Computed values

Formula, Symmetry, System, Method, Remark, Result
BAs (F-43m) with 6.25% of the As atoms replaced by C (2.3×10²¹ cm⁻³), -, "periodic charge-neutral doping, pristine r2SCAN lattice constants, SOC not included", DFT-r2SCAN, not checked against measurements, number of free holes per dopant atom 1
"Sn/H/Si(100)-(2×1) (single Sn adatom, one H per dimer atom)", -, -, HSE06+D3(BJ)//r2SCAN+rVV10, the same calculation in r2SCAN+rVV10 missed its lab check on metal adatoms, adatom binding energy relative to the free atom (negative = bound) -2.341 eV
the reaction Hf(cyclo[CCHCHCHCH])Cl3* → HfCl3* + cyclo[CCHCHCHCH]* on Si-terminated HfSi(210) (axes b < c < a), -, -, optB88-vdW//rev-vdW-DF2, "this method puts whole depositions too far uphill; an adsorbate's ring lies on the surface, and has nearly left its metal", reaction energy with each species adsorbed separately -0.08 eV
Zn vacancy with added 2 H near the interface of amorphous Al2O3 on ZnO(11-20), -, 2.3 Å from interface 1 on the ZnO side, DFT-HSE06, one site in one model; not checked against measurements, defect passivation energy with a reservoir of H2 molecules and a mid-gap Fermi level in ZnO (negative for an exothermic reaction) -5.58 eV
amorphous In-Ga-Zn oxide (In:Ga:Zn = 4:2:3), -, "H atom (neighbours Zn at 1.58 Å (which has 3 O), Ga at 1.79 Å (4 O); nearest O at 2.39 and 2.56 Å) at an O vacancy with one H 3.1 Å away (charge 0; as H on metal; the missing O was bonded to 1 In, 1 Ga and 2 Zn; the metals nearest to the vacant site are Zn at 1.9 Å, In at 2.2 Å, In at 2.4 Å, Ga at 2.7 Å and Ga at 3.4 Å)", DFT-r2SCAN, a learned potential made the glass; it may ionize in a larger cell; this form is never the stable one in HSE06, atomic s spin population ρs in the PAW sphere 0.006 electrons
precursor complex in the gas-phase ligand metathesis of MoI4 with SiCl4 giving MoClI3 and SiCl3I, -, triplet state, r2SCAN-D4//ωB97X-D3(BJ), not checked against measurements, "H(298 K) − ΣH(free reactants, 298 K) -6.6 kJ mol⁻¹"
a-In-Zn-O (cation ratio In:Zn = 1:2), -, "Zn atom (neighbours O at 1.93, 2.00 and 2.11 Å; H at 1.59 Å; nearest metal Zn at 2.68 Å; 1.59 Å from the defect) at interstitial H (charge -1; as H on metal; nearest metals Zn at 1.6 Å, Zn at 1.9 Å, In at 2.2 Å, Zn at 3.0 Å and In at 3.4 Å)", HSE06 ΔSCF on r2SCAN geometries, "not checked against measurements; a learned potential made the glass; usually not the lowest form at this charge; without the cell's charged background, about 0.2 eV higher per unit of positive charge", ΔEB(Zn 2p) with respect to the pristine-film Zn average 0.41 eV
bare monoclinic HfO2(-111), -, "band of the symmetric Si-C stretch of CH3 bonded to Si (one mode per cell) at the reacting site after the step SiMe2(NMe2)2 → SiMe2(NMe2)* + NMe2*, 1.3 nm² cell", r2SCAN+rVV10, the product may have lower forms, d_avg of the bonds involved in the stretching mode 1.850 angstrom; Cartesian harmonic force constant k coupling the two atoms along their bond 15.7 eV/Å²; contribution of the assigned motion to the band 61 %
"substitutional carbon (C_O) near the interface in an amorphous HfO2-on-InGaZn4O7 stack, both layers amorphous", -, "a-HfO2 side of interface 1, d = 0.2 Å", TASK, one site in one model; a metastable level in HSE06; includes a wider rearrangement of the stack; an unsure charge correction; its depth differs with its charge; the same calculation in HSE06 missed its lab check, "ε(+5/+4) − E_VBM, a-InGaZn4O7 0.43 eV"
one Au atom adsorbed on a monolayer of h-BN, -, -, rev-vdW-DF2, the same calculation in r2SCAN+rVV10 missed its lab check on metal adatoms, adatom binding energy relative to the free atom (negative = bound) -0.380 eV
a-In–Ga–Zn–O with cation ratio In:Ga:Zn = 3:1:1, -, "O atom (neighbours Ga at 1.91 Å (which has 4 O), In at 2.08 Å (4 O), In at 2.22 Å (5 O), In at 2.38 Å (6 O); 2.84 Å from the defect) at an O vacancy holding one H (charge +1; as H on metal; the missing O was bonded to 4 In; nearest metals In at 2.1 Å, In at 2.2 Å, In at 2.6 Å, In at 2.6 Å and In at 3.7 Å)", LAK on r2SCAN geometries, such values missed their lab check; a learned potential made the glass, oxygen-17 quadrupolar coupling C_Q -2.57 MHz; ηQ 0.64
zircon-type ZrSiO4, -, "manganese interstitial migration, path: the lowest for long-range travel along one line, charge 0", DFT-PBEsol, not a true saddle in this method; an unconfirmed saddle; not checked against measurements, diffusion energy barrier 0.00 eV; activation volume for migration (positive when the barrier increases with pressure) -0.4 Å^3
short-circuited TiN(111)/Pca2_1-Hf0.5Zr0.5O2(001)/TiN(111) heterostructure with each electrode terminated by its Ti plane, -, "8 cation planes thick, ordered alloy, rock-salt TiN strained to fit the film, abrupt single-domain model, polarization counted from cubic fluorite, with Zr in place of all the outermost cations at its top interface, polarized away from the top interface, planes counted from the interface that the polarization points away from", r2SCAN+rVV10, not checked against measurements; the film became distorted at an interface, layer-averaged cation Bader charge (cation layer 7) 2.54 e; layer-averaged cation Bader charge (cation layer 8) 1.96 e
unsupported (010) nanosheet comprising 6 cationic layers of orthorhombic Pca21-ZrO2, -, "polar axis c, 2×1 cell, bare, doped with 2 N for O and 1 O vacancy per 54 Å² cell, dopants in the second cation layer", one-shot HSE06 on r2SCAN+rVV10 orbitals and geometries, not checked against measurements; the doped film is only metastable; the k-mesh can miss a band edge, vacuum level on the side nearer the dopants minus the valence band edge energy 8.21 eV; ionization energy (IE) on the side opposite the dopants 8.47 eV; EA (surface nearest the dopants) 3.65 eV; electron affinity Eea of the film face away from the dopants 3.91 eV; computed band gap (counting any surface states) 4.56 eV
rutile GeO2, P42/mnm, "W on Ge's site, charge +1, 1 unpaired electron, no free-carrier scattering, 1e20 defects/cm³, averaged over directions", PBEsol (partly with r2SCAN force constants) + T-matrix and Boltzmann transport, the same calculation in r2SCAN missed its lab check on dopants that give free carriers; the defect's scattering is probably a little low; leaves out scattering by the defect's spin or reorientation, phonon thermal conductivity at 300 K with mean free paths limited to 20 nm by boundary scattering 12.1 W/(m·K); phonon thermal conductivity at 300 K with mean free paths limited to 100 nm by boundary scattering 19.8 W/(m·K); phonon thermal conductivity at 300 K with mean free paths limited to 1000 nm by boundary scattering 28.3 W/(m·K)
a-In-Ga-O (cation ratio In:Ga = 1:5), -, "O atom (bonded to 1 In and 2 Ga; 3.95 Å from the defect) at interstitial H (charge +1; as a hydroxyl; nearest metals Ga at 2.3 Å, Ga at 2.5 Å, Ga at 2.6 Å, Ga at 3.0 Å and Ga at 3.2 Å)", DFT-r2SCAN, such values missed their lab check; a learned potential made the glass, oxygen-17 quadrupolar coupling C_Q 4.62 MHz; ηQ 0.28
the fourth transition state in the aqueous cleavage of the Ti-O bond of TiF3-OSi(OH)3 (a cluster model of a silicate of Ti) by H2O2 (keeping its O-O bond), -, "3 further explicit waters, etchant at 1 mol/L, a path on which the metal first binds the new group; at this point: H transfer", B3LYP-D4/C-PCM, -, distance between the central Ti and the leaving O 2.176 angstrom; magnitude of the imaginary wavenumber 404 cm-1
Si–H oxidation in SiH(SiH3)2–H (Si cluster model) by H2O2(aq), -, "1 additional explicit water molecule(s), etchant 1 mol/L, stepwise oxidation", ωB97M-V/C-PCM//B3LYP-D4, this method missed its lab check, maximum Gibbs energy rise from the reactants or any minimum to a later transition state at 25 °C 159.5 kJ mol⁻¹; log10 of the per-bond transition state theory rate in s⁻¹ at 25 °C in 1 M etchant -15.2
conversion of the ring species cyclo[CH2CHCHCH2CHCHCHCH]* to cyclo[CH2CHCHCHCHCHCHCH]* with release of H* onto Rh(100), -, -, harmonic transition-state theory on r2SCAN+rVV10//rev-vdW-DF2, the same calculation in rev-vdW-DF2 missed its lab check on barriers, "log₁₀ of the forward rate constant kf (s⁻¹) at 200 °C 7.3; log₁₀ of the forward rate constant kf (s⁻¹) at 300 °C 8.3; log₁₀ of the forward rate constant kf (s⁻¹) at 400 °C 9.0; lg(k_rev/s⁻¹) at 300 °C, site-normalised, unit coverages 2.2; log10 of the reactive uptake coefficient per gas-surface collision at T = 300 °C 0.0"
β-Si3N4(0001) with 6.0 NH2 and 6.0 NH per nm², -, "band of the antisymmetric Si-N stretch of N bonded to Hf and two Si (one mode per cell) at the reacting site after the step N-H* + HfI4 → N-HfI3* + HI, 1.5 nm² cell", rev-vdW-DF2, the product may have lower forms, d_avg of the bonds involved in the stretching mode 1.715 angstrom
"Ir(111), with a quarter layer of O in fcc hollows (2×2)", -, "C atom (bonded to 3 H and C) of intact adsorbed EtCOOH, coverage 0.98 per nm²", r2SCAN on r2SCAN+rVV10 geometries, "at best metastable, as a reacted form is lower; the hole is probably overscreened in this small cell", atoms-in-molecules (AIM) charge on C with the core vacancy present and its charge counted -1.10 e; adsorbate's uptake of Bader electrons in response to core ionisation (overstates the charge transfer) 0.25
"hydroxylated wurtzite ZnO(10-10), with 3.0 terminal OH, 3.0 bridging OH and 3.0 H2O per nm² of surface", -, "Cl atom (in Cl3Si; bonded to Si; one of 3 alike) of the adsorbed product of the step O-H* + SiCl4 → O-SiCl3* + HCl, θ = 0.75 nm⁻²", HSE06 ΔSCF on r2SCAN+rVV10 geometries, not checked against measurements; the product may have lower forms, Cl 2p3/2 XPS chemical shift referenced to the Cl atom bonded to Si in the free SiCl4 molecule -1.83 eV
reaction Ru(CH2CHCHCH2)(PhEt)* → Ru(cyclo[C(CHCH3)CHCHCHCHCH])(CH2CHCHCH2)* + H* on Ru(0001), -, PhEt: ethylbenzene, harmonic transition-state theory on r2SCAN+rVV10//rev-vdW-DF2, "the same calculation in rev-vdW-DF2 missed its lab check on barriers; an adsorbate's ring lies on the surface, and has nearly left its metal; the barrier may be far too high, as the path may not begin at the reactant's lowest pose", "lg(k_rev/s⁻¹) at 300 °C, site-normalised, unit coverages -3.7"
InP, #216, "Li_i at the core of the undissociated screw dislocation, Burgers vector 1/2⟨110⟩, line along ⟨110⟩, core structure: glide set, reconstructed with a double period, one defect per 16.7 Å of line", HSE06 on r2SCAN geometries, the same calculation in r2SCAN missed its lab check in Si, "defect–dislocation interaction energy at defect charge q = +1, with attraction counted as positive 0.26 eV"
Ni3Si, #221, "bromine interstitial migration, in its equilibrium configuration Br kicks out a host Si atom and occupies its site", r2SCAN+rVV10 + harmonic transition-state theory on rescaled r2SCAN geometries and vibrations, "not checked against measurements; the small cell strains the interstitial, raising its energy; the small cell strains the saddle, raising its energy; one saddle of the network is mostly a move of host atoms, with an assumed prefactor; most of the impurity would be trapped at vacancies, so a measured diffusivity would be lower; reaching this path from the most stable site may cost more", log₁₀[D(100 °C)/(m² s⁻¹)] -18.0; log₁₀[D(400 °C)/(m² s⁻¹)] -13.5; log₁₀[D(800 °C)/(m² s⁻¹)] -11.4; activation energy for diffusion from the Arrhenius slope at 400 °C 0.75 eV; common logarithm of the diffusion frequency factor D₀ in m²/s at 400 °C -7.9
bond scission in AlI3* yielding AlI2* + I* on Al-terminated Al3Ti(110) after adsorption of an additional 17.1 Al atoms nm⁻², -, cell cross-section 1.4 nm^2, RPBE//rev-vdW-DF2, -, "transition-state energy relative to the gas-phase reactant -0.54 eV; ETS(covered) − ETS(clean), both relative to the gas phase 0.82 eV"
wurtzite GaN, -, "Mn_Ga–V_N center, charge +1, spin 2, about Cs symmetry, nucleus: Ga with 3 N at 1.93 to 1.95 Å, 3.26 Å from the atom with the most spin, mean of 2 alike", DFT-HSE06, the isotropic part lacks core polarization, smallest-magnitude principal value of the ⁶⁹Ga hyperfine tensor 12.5 MHz; middle principal value of A(⁶⁹Ga) by magnitude 13.0 MHz; principal value of A(⁶⁹Ga) with the greatest magnitude 16.5 MHz
W(CO)6 adsorbed on bare Al(111), -, "coverage 0.91 per nm², reacted: split into WC6O5 (on Al) and O (on Al), 1 C-O bond opened", r2SCAN+rVV10, this method missed its lab check; other products may be lower, reactive adsorption energy from the gas (negative if exothermic) -3.04 eV
W–O bond cleavage in WO2(OH)-OWO2OH (WO3 cluster model) by HO2⁻ in aqueous solution with the anion's O–O bond left intact, -, "alternative path (not the lowest found) with the incoming ligand adding to the metal first, 3 extra explicit waters, 1 M etchant", ωB97M-V/SMD//B3LYP-D4, "this method missed its lab check; the metal has fewer neighbors than in many solids, so may react far more easily than its film; the metal may hold too few waters; ωB97M-V's barriers on metals are below measured ones; forms with a further bridge, which can be much lower, were left out", maximum Gibbs energy rise from the reactants or any minimum to a later transition state at 25 °C 51.4 kJ mol⁻¹
6-layer WSe2 with AbA BcB CaC AbA CaC BcB stacking, -, "site order: bottom to top, uppercase = anion", rev-vdW-DF2, not checked against measurements; sensitive to the choice of valence shells, out-of-plane distance between the interfacial atomic planes of layers 1 and 2 from the bottom 3.184 angstrom; out-of-plane distance between the interfacial atomic planes of layers 2 and 3 from the bottom 3.184 angstrom; out-of-plane distance between the interfacial atomic planes of layers 3 and 4 from the bottom 3.184 angstrom; out-of-plane distance between the interfacial atomic planes of layers 4 and 5 from the bottom 3.183 angstrom; out-of-plane distance between the interfacial atomic planes of layers 5 and 6 from the bottom 3.183 angstrom
short-circuited ZrB2(0001)/Pca2_1-Hf0.5Zr0.5O2(001)/ZrB2(0001) heterostructure with each electrode terminated by its Zr plane, -, "8 cation planes thick, ordered alloy, AlB2-type ZrB2 strained to fit the film, abrupt single-domain model, polarization counted from cubic fluorite, polarized from bottom to top, with one O moved from the film's outermost layer into the electrode at the bottom interface, one per 79 Å², neutral cell, planes counted from the interface that the polarization points away from", r2SCAN+rVV10, not checked against measurements; the film became distorted at an interface, layer-averaged cation Bader charge (cation layer 7) 2.54 e; layer-averaged cation Bader charge (cation layer 8) 2.00 e
hydroxyl-terminated α-Al2O3(0001) at a bridging OH coverage of 15.3 nm⁻², -, "surface O atom (bonded to 2 Al, and to Mg of the adsorbate; level with the adsorbate-free surface's top heavy atom; one of 2 alike) beside the adsorbed product of the step O-H* + O-Mg(C5H5)* → (O)2Mg* + CpH (earlier: MgCp2 binds at O-H and loses Cp as CpH), θ = 0.73 nm⁻²", r2SCAN+rVV10, the product may have lower forms, shortest O–Al bond 1.77 angstrom; largest bond length d(O–Al) 1.84 angstrom; surface–adsorbate O–Mg bond length 1.82 angstrom